Simulation summary

## a vacancy of Se beside a vacancy of Se in the same plane in free-standing monolayer 1T-ZrSe2
dielectric-dependent range-separated hybrid r2SCAN results
remark: a shallow level, mostly set by the cell's size; depends on the cell's size; an unsure charge correction; such values missed their lab check
transition level above valence band (+2/+1): 1.07 eV
transition level below conduction band (+2/+1): 0.75 eV
transition level relative to the vacuum level (+2/+1): -5.43 eV